Compound & Space group & System & Functional & Remark & Result \\
\hline
cubic LaB$_6$ & Pm-3m, No. 221 & r2SCAN-optimized geometry & LAK + Boltzmann transport with a constant relaxation time & the same calculation in r2SCAN missed its lab check on Hall coefficients for a constant mean free path & ordinary low-field Hall coefficient R$_H$ at 295 K (negative for electrons) -3.79 ×10⁻¹⁰ m³/C \\
orthorhombic BaRhIn$_2$ & Cmcm, No. 63 & after r2SCAN structural relaxation, unit cell with a < c < b & LAK + Boltzmann transport with a constant mean free path & the same calculation in r2SCAN missed its lab check & initial slope dρ_H/dB of the ordinary Hall resistivity for B ∥ a at 295 K (negative if electron-like) -4.70 ×10⁻¹⁰ m³/C; ordinary Hall coefficient R$_0$ at 295 K in a weak field parallel to b (negative for electron-like carriers) 3.04 ×10⁻¹⁰ m³/C; initial slope dρ_H/dB of the ordinary Hall resistivity at 295 K for B ∥ c (negative if electron-like) 3.17 ×10⁻¹⁰ m³/C; ordinary Hall effect (OHE) coefficient averaged over orientations at 295 K (weak field, negative for electrons) 0.502 ×10⁻¹⁰ m³/C \\
tetragonal BaMg$_4$Si$_3$ & P4/mmm, No. 123 & r2SCAN-optimized geometry & HSE06 + Boltzmann transport with a constant mean free path & the same calculation in r2SCAN missed its lab check; its Fermi surface is small, so slight doping could change this greatly & initial slope dρ_H/dB of the ordinary Hall resistivity for B ∥ a at 295 K (negative if electron-like) 192 ×10⁻¹⁰ m³/C; initial slope dρ_H/dB of the ordinary Hall resistivity at 295 K for B ∥ c (negative if electron-like) -68.2 ×10⁻¹⁰ m³/C; ordinary Hall effect (OHE) coefficient averaged over orientations at 295 K (weak field, negative for electrons) 105 ×10⁻¹⁰ m³/C \\
rock-salt ScBi & Fm-3m & r2SCAN structure & r2SCAN + Boltzmann transport with a constant mean free path & this method missed its lab check; without dispersion, so weakly bound layers or chains may lie too far apart; the mean Hall coefficient's sign depends on the scattering that is assumed; the bands' parts of the mean Hall coefficient nearly cancel, so unequal scattering could change even its sign & ordinary low-field Hall coefficient R$_H$ at 295 K (negative for electrons) -6.40 ×10⁻¹⁰ m³/C \\
La3Ni4Si4 & Immm & r2SCAN structure, axes a < b < c & r2SCAN + SOC + Boltzmann transport with a constant mean free path & the same calculation in r2SCAN missed its lab check; a component's sign depends on the scattering that is assumed & initial slope dρ_H/dB of the ordinary Hall resistivity for B ∥ a at 295 K (negative if electron-like) 1.31 ×10⁻¹⁰ m³/C; ordinary Hall coefficient R$_0$ at 295 K in a weak field parallel to b (negative for electron-like carriers) 3.44 ×10⁻¹⁰ m³/C; initial slope dρ_H/dB of the ordinary Hall resistivity at 295 K for B ∥ c (negative if electron-like) 0.131 ×10⁻¹⁰ m³/C; ordinary Hall effect (OHE) coefficient averaged over orientations at 295 K (weak field, negative for electrons) 1.62 ×10⁻¹⁰ m³/C \\
monoclinic PdBi & P2$_1$/c, No. 14 & after r2SCAN structural relaxation, unit cell with a < c < b & r2SCAN + SOC + Boltzmann transport with a constant relaxation time & the same calculation in r2SCAN missed its lab check on Hall coefficients for a constant mean free path & ordinary Hall effect (OHE) coefficient averaged over orientations at 295 K (weak field, negative for electrons) 2.15 ×10⁻¹⁰ m³/C \\
Ca3Hg2 & P4/mbm & r2SCAN structure & HSE06 + Boltzmann transport with a constant mean free path & the same calculation in r2SCAN missed its lab check & initial slope dρ_H/dB of the ordinary Hall resistivity for B ∥ a at 295 K (negative if electron-like) -1.22 ×10⁻¹⁰ m³/C; initial slope dρ_H/dB of the ordinary Hall resistivity at 295 K for B ∥ c (negative if electron-like) 4.50 ×10⁻¹⁰ m³/C; ordinary Hall effect (OHE) coefficient averaged over orientations at 295 K (weak field, negative for electrons) 0.689 ×10⁻¹⁰ m³/C \\
orthorhombic YNiSi$_3$ & Cmmm, No. 65 & after r2SCAN structural relaxation, unit cell with a < c < b & r2SCAN + Boltzmann transport with a constant relaxation time & this method missed its lab check on Hall coefficients for a constant mean free path; a component's sign depends on the scattering that is assumed; so anisotropic that a polycrystal's value can lie far from the mean & initial slope dρ_H/dB of the ordinary Hall resistivity for B ∥ a at 295 K (negative if electron-like) 1.09 ×10⁻¹⁰ m³/C; ordinary Hall coefficient R$_0$ at 295 K in a weak field parallel to b (negative for electron-like carriers) 2.97 ×10⁻¹⁰ m³/C; initial slope dρ_H/dB of the ordinary Hall resistivity at 295 K for B ∥ c (negative if electron-like) 0.030 ×10⁻¹⁰ m³/C; ordinary Hall effect (OHE) coefficient averaged over orientations at 295 K (weak field, negative for electrons) 1.36 ×10⁻¹⁰ m³/C \\
LaAu & Pnma & r2SCAN structure, axes b < c < a & LAK + Boltzmann transport with a constant relaxation time & the same calculation in r2SCAN missed its lab check on Hall coefficients for a constant mean free path; a component's sign depends on the scattering that is assumed & initial slope dρ_H/dB of the ordinary Hall resistivity for B ∥ a at 295 K (negative if electron-like) 5.05 ×10⁻¹⁰ m³/C; ordinary Hall coefficient R$_0$ at 295 K in a weak field parallel to b (negative for electron-like carriers) -1.81 ×10⁻¹⁰ m³/C; initial slope dρ_H/dB of the ordinary Hall resistivity at 295 K for B ∥ c (negative if electron-like) -8.04 ×10⁻¹⁰ m³/C; ordinary Hall effect (OHE) coefficient averaged over orientations at 295 K (weak field, negative for electrons) -1.60 ×10⁻¹⁰ m³/C \\
hexagonal KSn$_2$ & P6$_3$/mmc, No. 194 & r2SCAN-optimized geometry & PBEsol + Boltzmann transport with a constant mean free path & the same calculation in r2SCAN missed its lab check & initial slope dρ_H/dB of the ordinary Hall resistivity for B ∥ a at 295 K (negative if electron-like) -0.022 ×10⁻¹⁰ m³/C; initial slope dρ_H/dB of the ordinary Hall resistivity at 295 K for B ∥ c (negative if electron-like) -4.53 ×10⁻¹⁰ m³/C; ordinary Hall effect (OHE) coefficient averaged over orientations at 295 K (weak field, negative for electrons) -1.52 ×10⁻¹⁰ m³/C \\
tetragonal ScCu$_2$Si$_2$ & I4/mmm, No. 139 & - & r2SCAN + Boltzmann transport with electron-phonon scattering & this method missed its lab check on Hall coefficients for a constant mean free path & initial slope dρ_H/dB of the ordinary Hall resistivity for B ∥ a at 295 K (negative if electron-like) 2.13 ×10⁻¹⁰ m³/C; initial slope dρ_H/dB of the ordinary Hall resistivity at 295 K for B ∥ c (negative if electron-like) 0.797 ×10⁻¹⁰ m³/C; ordinary Hall effect (OHE) coefficient averaged over orientations at 295 K (weak field, negative for electrons) 1.68 ×10⁻¹⁰ m³/C; lattice-scattering-limited Hall mobility at 295 K based on averages over directions 17 cm²/(V s) \\
tetragonal Pd$_2$Be & I4/mmm, No. 139 & r2SCAN-optimized geometry & HSE06 + Boltzmann transport with a constant relaxation time & the same calculation in r2SCAN missed its lab check on Hall coefficients for a constant mean free path; a component's sign depends on the scattering that is assumed & initial slope dρ_H/dB of the ordinary Hall resistivity for B ∥ a at 295 K (negative if electron-like) -0.764 ×10⁻¹⁰ m³/C; initial slope dρ_H/dB of the ordinary Hall resistivity at 295 K for B ∥ c (negative if electron-like) -0.292 ×10⁻¹⁰ m³/C; ordinary Hall effect (OHE) coefficient averaged over orientations at 295 K (weak field, negative for electrons) -0.607 ×10⁻¹⁰ m³/C \\
rhombohedral Sr$_2$N & R-3m, No. 166 & r2SCAN-optimized geometry & HSE06 + Boltzmann transport with a constant mean free path & the same calculation in r2SCAN missed its lab check; without dispersion, so weakly bound layers or chains may lie too far apart; so anisotropic that a polycrystal's value can lie far from the mean & initial slope dρ_H/dB of the ordinary Hall resistivity for B ∥ a at 295 K (negative if electron-like) -3.13 ×10⁻¹⁰ m³/C; initial slope dρ_H/dB of the ordinary Hall resistivity at 295 K for B ∥ c (negative if electron-like) -5.47 ×10⁻¹⁰ m³/C; ordinary Hall effect (OHE) coefficient averaged over orientations at 295 K (weak field, negative for electrons) -3.91 ×10⁻¹⁰ m³/C \\
CsCl-type LaAg & - & r2SCAN-optimized geometry & PBEsol + Boltzmann transport with a constant mean free path & the same calculation in r2SCAN missed its lab check; the lattice has imaginary phonons at 295 K in one or more functionals & ordinary low-field Hall coefficient R$_H$ at 295 K (negative for electrons) 0.459 ×10⁻¹⁰ m³/C \\
Ti2Ni-type Hf$_2$Co & - & r2SCAN-optimized geometry & HSE06 + Boltzmann transport with a constant relaxation time & the same calculation in r2SCAN missed its lab check on Hall coefficients for a constant mean free path & ordinary low-field Hall coefficient R$_H$ at 295 K (negative for electrons) -1.55 ×10⁻¹⁰ m³/C \\
Ru & - & r2SCAN-optimized geometry & PBEsol + Boltzmann transport with a constant mean free path & the same calculation in r2SCAN missed its lab check & initial slope dρ_H/dB of the ordinary Hall resistivity for B ∥ a at 295 K (negative if electron-like) 0.352 ×10⁻¹⁰ m³/C; initial slope dρ_H/dB of the ordinary Hall resistivity at 295 K for B ∥ c (negative if electron-like) 0.046 ×10⁻¹⁰ m³/C; ordinary Hall effect (OHE) coefficient averaged over orientations at 295 K (weak field, negative for electrons) 0.250 ×10⁻¹⁰ m³/C \\
orthorhombic Hf$_2$CuSi$_4$ & Cmcm, No. 63 & r2SCAN cell and atomic positions, with b > a > c & LAK + Boltzmann transport with a constant mean free path & the same calculation in r2SCAN missed its lab check; a component's sign depends on the scattering that is assumed; so anisotropic that a polycrystal's value can lie far from the mean & initial slope dρ_H/dB of the ordinary Hall resistivity for B ∥ a at 295 K (negative if electron-like) 10.1 ×10⁻¹⁰ m³/C; ordinary Hall coefficient R$_0$ at 295 K in a weak field parallel to b (negative for electron-like carriers) 0.132 ×10⁻¹⁰ m³/C; initial slope dρ_H/dB of the ordinary Hall resistivity at 295 K for B ∥ c (negative if electron-like) 8.42 ×10⁻¹⁰ m³/C; ordinary Hall effect (OHE) coefficient averaged over orientations at 295 K (weak field, negative for electrons) 6.23 ×10⁻¹⁰ m³/C \\
weberite-type Ag$_2$Te$_2$O$_7$ & - & after r2SCAN structural relaxation, unit cell with a < c < b & r2SCAN + SOC + Boltzmann transport with a constant mean free path & the same calculation in r2SCAN missed its lab check; its Fermi surface is small, so slight doping could change this greatly; it has a gap, or nearly one, in some functional, so may be no metal; so anisotropic that a polycrystal's value can lie far from the mean & initial slope dρ_H/dB of the ordinary Hall resistivity for B ∥ a at 295 K (negative if electron-like) -68.0 ×10⁻¹⁰ m³/C; ordinary Hall coefficient R$_0$ at 295 K in a weak field parallel to b (negative for electron-like carriers) -99.8 ×10⁻¹⁰ m³/C; initial slope dρ_H/dB of the ordinary Hall resistivity at 295 K for B ∥ c (negative if electron-like) -170 ×10⁻¹⁰ m³/C; ordinary Hall effect (OHE) coefficient averaged over orientations at 295 K (weak field, negative for electrons) -112 ×10⁻¹⁰ m³/C \\
orthorhombic Pd$_2$As & Cmc2$_1$, No. 36 & after r2SCAN structural relaxation, unit cell with a < c < b & PBEsol + Boltzmann transport with a constant relaxation time & the same calculation in r2SCAN missed its lab check on Hall coefficients for a constant mean free path & initial slope dρ_H/dB of the ordinary Hall resistivity for B ∥ a at 295 K (negative if electron-like) -10.9 ×10⁻¹⁰ m³/C; ordinary Hall coefficient R$_0$ at 295 K in a weak field parallel to b (negative for electron-like carriers) 1.23 ×10⁻¹⁰ m³/C; initial slope dρ_H/dB of the ordinary Hall resistivity at 295 K for B ∥ c (negative if electron-like) 2.32 ×10⁻¹⁰ m³/C; ordinary Hall effect (OHE) coefficient averaged over orientations at 295 K (weak field, negative for electrons) -2.46 ×10⁻¹⁰ m³/C \\
hexagonal PtPb & - & - & RPBE + Boltzmann transport with electron-phonon scattering & the same calculation in r2SCAN missed its lab check on Hall coefficients for a constant mean free path & initial slope dρ_H/dB of the ordinary Hall resistivity for B ∥ a at 295 K (negative if electron-like) -0.810 ×10⁻¹⁰ m³/C; initial slope dρ_H/dB of the ordinary Hall resistivity at 295 K for B ∥ c (negative if electron-like) -1.29 ×10⁻¹⁰ m³/C; ordinary Hall effect (OHE) coefficient averaged over orientations at 295 K (weak field, negative for electrons) -0.968 ×10⁻¹⁰ m³/C; lattice-scattering-limited Hall mobility at 295 K based on averages over directions 4.5 cm²/(V s) \\
orthorhombic LaPt & Cmcm, No. 63 & setting with a shortest and b longest & PBEsol + Boltzmann transport with electron-phonon scattering & the same calculation in r2SCAN missed its lab check on Hall coefficients for a constant mean free path & initial slope dρ_H/dB of the ordinary Hall resistivity for B ∥ a at 295 K (negative if electron-like) -0.891 ×10⁻¹⁰ m³/C; ordinary Hall coefficient R$_0$ at 295 K in a weak field parallel to b (negative for electron-like carriers) -0.492 ×10⁻¹⁰ m³/C; initial slope dρ_H/dB of the ordinary Hall resistivity at 295 K for B ∥ c (negative if electron-like) -0.683 ×10⁻¹⁰ m³/C; ordinary Hall effect (OHE) coefficient averaged over orientations at 295 K (weak field, negative for electrons) -0.688 ×10⁻¹⁰ m³/C; lattice-scattering-limited Hall mobility at 295 K based on averages over directions 4.4 cm²/(V s) \\
cubic NiSi$_2$ & Fm-3m, No. 225 & r2SCAN-optimized geometry & HSE06 + Boltzmann transport with a constant mean free path & the same calculation in r2SCAN missed its lab check; the mean Hall coefficient's sign depends on the scattering that is assumed & ordinary low-field Hall coefficient R$_H$ at 295 K (negative for electrons) -0.863 ×10⁻¹⁰ m³/C \\
TaNi3 & P21/m & r2SCAN structure, axes a < b < c & r2SCAN + Boltzmann transport with a constant relaxation time & this method missed its lab check on Hall coefficients for a constant mean free path; the mean Hall coefficient's sign depends on the scattering that is assumed; so anisotropic that a polycrystal's value can lie far from the mean & ordinary Hall effect (OHE) coefficient averaged over orientations at 295 K (weak field, negative for electrons) 4.09 ×10⁻¹⁰ m³/C \\
CsRu2As2 & I4/mmm & r2SCAN structure & r2SCAN + Boltzmann transport with a constant relaxation time & this method missed its lab check on Hall coefficients for a constant mean free path; so anisotropic that a polycrystal's value can lie far from the mean & initial slope dρ_H/dB of the ordinary Hall resistivity for B ∥ a at 295 K (negative if electron-like) 1.17 ×10⁻¹⁰ m³/C; initial slope dρ_H/dB of the ordinary Hall resistivity at 295 K for B ∥ c (negative if electron-like) 3.06 ×10⁻¹⁰ m³/C; ordinary Hall effect (OHE) coefficient averaged over orientations at 295 K (weak field, negative for electrons) 1.80 ×10⁻¹⁰ m³/C \\